formula  space group  system  theory  remark  result
the gas-phase insertion MoO2F2 + SiF2 → MoO2(SiF3)F  -  -  collision theory for hard spheres 5 Å across  not checked against measurements; no saddle was found, and the real rate may be far lower; may be far slower at low pressure  log10 of an upper limit on the rate constant (cm³ molecule⁻¹ s⁻¹) at 100 °C in the high-pressure limit -9.5; log10 of an upper limit on the rate constant (cm³ molecule⁻¹ s⁻¹) at 200 °C in the high-pressure limit -9.4; log10 of an upper limit on the rate constant (cm³ molecule⁻¹ s⁻¹) at 300 °C in the high-pressure limit -9.4; log10 of an upper limit on the rate constant (cm³ molecule⁻¹ s⁻¹) at 400 °C in the high-pressure limit -9.4
amorphous HfO2 on amorphous In2O3  -  at interface 2  HSE06  one small model of the interface; this method missed its lab check  valence band offset, VBM of amorphous In2O3 minus VBM of amorphous HfO2 0.00 eV; conduction band minimum of amorphous HfO2 relative to the conduction band minimum of amorphous In2O3 3.52 eV
beta-gallium oxide  No. 12  Sn_Ga-Va_O associate, charge +1, on the O site with 3 Ga at 1.84 to 1.94 Å and the Ga site with 4 O at 1.84 to 1.87 Å, atom: Ga with 5 O at 1.91 to 2.03 Å, 2.1 Å from the defect  r²SCAN ΔSCF  such values missed their lab check, which had only other elements  Ga 2p BE shift referenced to the same crystallographic site in the pristine host 0.65 eV; Ga 2p binding energy minus its site-averaged value in the defect-free lattice 0.61 eV; initial-state contribution to the Ga 2p core-level shift relative to the same site in the perfect crystal 0.89 eV; final-state contribution to the Ga 2p core-level shift relative to the same site in the perfect crystal -0.24 eV
GaAs (F-43m) with S on 3.7% of the As sites (8.1×10²⁰ cm⁻³)  -  periodic array of neutral dopants, at the undoped r2SCAN lattice, no spin-orbit coupling  TASK on r²SCAN geometries  not checked against measurements; the Fermi level is uncertain; the sampled k-points may miss some valleys  E_F − E_CBM 0.825 eV
V_O+2F near the interface of a-SiO2 on a-InGaZnO4 (model 2)  -  5.7 Å deep in a-SiO2, measured from interface 1  r2SCAN  one site in one model; not checked against measurements  binding energy of 2 F relative to free atoms (positive = bound), in charge state 0 before and after 11.00 eV; energy required to remove 2 F as free atoms, with E_F at the VBM of amorphous InGaZnO4 9.44 eV; binding energy of 2 F relative to free atoms (positive = bound), with the Fermi level at midgap of amorphous InGaZnO4 10.95 eV; binding energy of 2 F relative to free atoms (positive = bound), with the Fermi level at the conduction band minimum of amorphous InGaZnO4 11.00 eV
clean copper (111) surface  -  reaction Co(CO)3(NO) → O* + C3CoNO3*, at a gas pressure of 10 Pa, in a 0.88 nm² simulation cell  transition-state theory on optB88-vdW//r²SCAN+rVV10  r2SCAN+rVV10 missed its lab check on sticking probabilities; with estimated vibrations  E_a(from adsorbed state, 250 °C) in the Arrhenius rate law 0.71 eV; log10 of the surface reaction rate constant relative to the adsorbed state, k in s⁻¹, T = 250 °C 7.1; log10(k_rev/s⁻¹) at 250 °C -1.0; lg(r_f / s⁻¹) per site, reverse reaction excluded, T = 250 °C -2.1
an O vacancy with added N near the interface of amorphous Al2O3 on amorphous InGa3Zn2O8  -  5.2 Å into the amorphous Al2O3 from interface 1  HSE06  one site in one model  net spin polarization N↑ − N↓ in charge state +3 2 Bohr magnetons; nearest-neighbor distance of the N atom, to O, charge state +3 1.237 angstrom; Q(N) from IAO analysis, charge state +3 -0.10 e; highest Hirshfeld atomic spin density, on N, q = +3 1.15 Bohr magnetons
anatase titanium dioxide  No. 141  point defect La_Ti  r²SCAN with HSE06 band edges  this method missed its lab check on levels  E_ZPL (electron capture, initial charge 0) 2.57 eV; E_rel (e⁻ capture at q = 0) 1.35 eV; mean phonon energy E_ph for capture of an electron by the 0 charge state 52 meV; Huang–Rhys factor S (lower bound, electron capture, q = 0) 25.9; classical NMP barrier (e⁻ capture, initial charge state 0) 0.28 eV; emission linewidth at 300 K for electron capture by the 0 charge state 0.71 eV
an isolated pair of neutral Ca and V atoms  -  lowest electronic state found, relative to the separate atoms  scalar-relativistic ωB97M-V  not checked against measurements  interatomic potential at 1.1 Å 49.03 eV; interatomic potential at 1.2 Å 32.35 eV; interatomic potential at 1.3 Å 21.32 eV; interatomic potential at 1.4 Å 14.02 eV; interatomic potential at 1.5 Å 9.297 eV; interatomic potential at 1.6 Å 6.155 eV
gaseous TaOCl⁻  -  doublet, anion of: chlorooxotantalum  B2GP-PLYP-D3(BJ)//ωB97X-D3(BJ)  -  quartet–doublet electronic energy gap (E_Q − E_D) 0.42 eV
the gas-phase reaction Al(CH3CH2CH2CH2)(CH3)2 → Al(CH3)2 + CH3CH2CH2CH2  -  -  optB88-vdW//PBE0-D3(BJ)  not checked against measurements  Δ_rH(298 K) 307.0 kJ/mol
bare Ir(111)  -  Cl atom (in C2H6ClSi; bonded to Si, and to Ir of the surface) of reacted SiMe2Cl2 (split into C2H6ClSi (on Ir) and Cl (on Ir)), coverage 0.98 per nm²  r²SCAN ΔSCF on r²SCAN+rVV10 geometries  not checked against measurements; other products may be lower  core-level Cl 2p3/2 binding-energy shift (relative to Cl bonded to Si in gaseous SiMe2Cl2, after adding the adsorbate-free surface's work function) -1.51 eV; initial-state part of the Cl 2p3/2 shift (relative to Cl bonded to Si in gaseous SiMe2Cl2, after adding the adsorbate-free surface's work function) 1.43 eV; final-state (screening) part of the Cl 2p3/2 shift (relative to Cl bonded to Si in gaseous SiMe2Cl2, after adding the adsorbate-free surface's work function) -2.94 eV
gas-phase reaction Hf(OMe)4 + H2S → Hf(OMe)3(SH) + MeOH  -  -  PBE0-D3(BJ)  not checked against measurements; the saddle lies below the separated products; the barrier from the reactants' complex may be much higher  Δ‡H (one step, 298 K, from separated reactants) 2.2 kJ/mol; activation entropy at 298 K and 1 bar for a single step, relative to separated reactants -143 J/(mol K)
the gas-phase reaction Ti(SiMe3)(NMe2)3 → Ti(NMe2)3 + SiMe3  -  -  ωB97M(2)//PBE0-D3(BJ)  not checked against measurements  DH_298 (bond dissociation enthalpy) 242.5 kJ/mol
TaSi2  P6222  Mo migration by the vacancy mechanism, on Ta's site, paired with a vacancy of Ta  PBEsol on r²SCAN geometries  the same calculation in r2SCAN missed its lab check; an upper bound; a lower path may be missing  activation energy of diffusion at a fixed vacancy concentration 5.57 eV
gas-phase dissociative electron attachment e⁻ + SiH3CH2SiH2Me → SiH3CH2SiHCH3 + H⁻  -  parent molecule: 1,3-disilabutane  CCSD(T)//ωB97X-D3(BJ)  not checked against measurements  thermochemical threshold at 0 K 3.22 eV
first transition state in the aqueous oxidation of the Si-Ge bond of SiH2F-GeH3 (a cluster model of SiGe) by peracetic acid  -  3 further explicit waters, etchant at 1 mol/L, multistep oxidation; at this point: Si-O forms and H transfer  ωB97M-V/SMD//B3LYP-D4  -  Wiberg bond index of the Si–Ge bond to the leaving group 0.93; partial charge on the central Si from IAO population analysis 0.94 e; intrinsic atomic orbital (IAO) charge of the departing germanium 0.17 e; WBI of the forming Si–O bond 0.30
one W ad-atom on W(110) covered by 1.0 ML of pseudomorphic Ta  -  -  PBEsol  the same calculation in r2SCAN+rVV10 missed its lab check on metal adatoms; the added element's arrangement is assumed  energy change on adsorbing an isolated atom on the surface (negative if bound) -6.634 eV
hydroxylated α-cristobalite SiO2(101) with 4.9 single silanols per nm²  -  reaction O-H* + WCl5 → O-WCl4* + HCl (first ligand exchange), lateral cell area of 1.63 nm²  HSE06-D3(BJ)//r²SCAN+rVV10  not checked against measurements  reaction energy with both reactants and products at infinite separation -0.85 eV; reaction energy to the adsorbed product state, referenced to the separated reactants, before desorption -1.31 eV; desorption energy of the volatile product 0.47 eV
amorphous indium zinc oxide with an atomic In:Zn ratio of 5:1  -  O atom (bonded to 3 In and 1 Zn; 3.14 Å from the defect) at an O vacancy (charge 0; the missing O was bonded to 1 In and 2 Zn; nearest metals In at 1.7 Å, Zn at 1.7 Å, Zn at 2.6 Å, In at 3.5 Å and In at 3.6 Å)  LAK on r²SCAN geometries  such values missed their lab check; a learned potential made the glass  ¹⁷O quadrupole coupling constant (C_Q) -1.78 MHz
an O vacancy holding one H in amorphous In-Ga-Zn oxide (In:Ga:Zn = 3:1:1)  -  charge -1, with H bonded to Zn at 1.68 Å, In at 1.92 Å, and 2.70 Å from the nearest O  r2SCAN  a learned potential made the glass; this method's wavenumbers just missed their lab check  highest hydrogen mode frequency, harmonic 1604 cm-1; net atomic charge of H from Bader analysis -0.51 e
pair of neutral Cl and Os atoms in vacuum  -  lowest-energy spin-unrestricted solution found  scalar-relativistic ωB97M-V  unlike r2SCAN's  2M_S at R = 0.9 Å 1
Cl occupying the oxygen site in amorphous 1:1:2 In-Ga-Zn oxide  -  O site, original bond lengths 1.90 Å (Ga), 2.08 Å (Zn), 2.09 Å (In), 2.25 Å (Zn)  DD-PBE0  a learned potential made the glass; not checked against measurements; one site in one model; includes a lasting rearrangement of the glass  (+1/-1) transition level below the conduction band -0.13 eV
Pd5CdAs  P4/mmm  r2SCAN structure  r2SCAN  -  ρλ along the a axis at constant λ 16.7 ×10⁻¹⁶ Ω m²; (ρ₀λ)_c, constant mean free path 12.7 ×10⁻¹⁶ Ω m²; ρ_0λ from the directionally averaged conductivity in the constant-mean-free-path approximation 15.1 ×10⁻¹⁶ Ω m²
silicon  -  N_Si-Va_Si associate, lowest-energy state along the hop path  DD-r²SCAN  the same calculation in r2SCAN missed its lab check  defect relaxation volume for q = 0 -32.9 Å³
aluminum nitride  No. 186  iron replacing aluminum at the prismatic stacking fault on the (11-20) plane, shift vector 1/2[1-101], supercell charge 0  r2SCAN  not checked against measurements  ΔE_seg (site adjacent to the fault plane, nearest position, negative = segregation favored) -0.179 eV
SiH3F on Mo(110)  -  -  detailed balance with unit sticking on optB88-vdW//rev-vdW-DF2  the same calculation in rev-vdW-DF2 missed its lab check on binding energies  log10(k_des/s⁻¹) at 200 °C -8.0; log10(k_des/s⁻¹) at 300 °C -3.7; log10(k_des/s⁻¹) at 400 °C -0.7
the aqueous equilibrium [In(CH3N5)(OH)(H2O)4]²⁺ + CH2N5⁻ ⇌ [In(CH2N5)(CH3N5)(OH)(H2O)3]⁺ + H2O  -  ligand, in any protonation state: 5-aminotetrazolate  PBE0-D3(BJ)/SMD//B3LYP-D4 with 12 explicit outer waters  the same calculation in ωB97M-V/SMD missed its lab check; the method's mean absolute error on like measurements is 2.2 log units  common logarithm of the equilibrium binding constant at 25 °C 2.9
gas-phase reaction MoOF4 + Si(NH2)(OSiH3)3 → Mo(OSi(OSiH3)3)(NH2)F4  -  second reactant: a molecular model of an amino group on oxide; surface modeled: silicon oxynitride  ωB97X-D3(BJ)  -  ΔS‡ (298 K, 1 bar, singlet path, vs. separated reactants) -209.3 J/(mol K); vibrational zero-point component of Δ‡H on the singlet PES referenced to the separated reactants 5.5 kJ/mol
interstitial O segregated to the Al3Sc(111)/WC-structured TaN(0001) interface with N termination of the TaN  -  1 solute per 0.87 nm², 1:4 surface unit cell match, twist angle 0°, TaN strain -1.6% and -1.6%  r2SCAN  this method missed its lab check; an idealized interface, with no sites tried inside the TaN; the fracture surfaces are metastable; the conductor would break within itself first  Δ(2γ_int) per solute atom in the Rice-Wang model, solute on the Al3Sc fracture surface (negative = embrittling) -0.50 eV; solute-induced change in the work of separation per unit area, with the solute left on the Al3Sc fracture surface -0.09 J m⁻²
CH2CHCHCH2* on N/Ti-terminated TiN(100)  -  -  r²SCAN+rVV10//rev-vdW-DF2  the same calculation in rev-vdW-DF2 missed its lab check on binding energies  harmonic-oscillator adsorption free energy at 10 Pa, 200 °C -0.22 eV; harmonic-oscillator adsorption free energy at 10 Pa, 300 °C 0.05 eV; harmonic-oscillator adsorption free energy at 10 Pa, 400 °C 0.33 eV
interstitial H in amorphous In-Ga-Zn oxide (In:Ga:Zn = 2:1:3)  -  162-atom sample no. 7  HISS  a learned potential made the glass; the activation energy is too high, to judge by measurements; the highest saddle's energy is only estimated  long-range E_m from the lowest-energy site in the +1 charge state 1.29 eV